Computed values

CaMg2As2 in P-3m1, As-site O
functional: r2SCAN with HSE06 band edges
emission width at 300 K (hole capture at charge 0): 0.38 eV

Al2Te5 in C2/m, Te vacancy, site 4i at 0.41 0 0.12
functional: r2SCAN+rVV10 with HSE06 band edges
remark: further charges may be stable
emission width at 300 K (hole capture at charge -1): 0.33 eV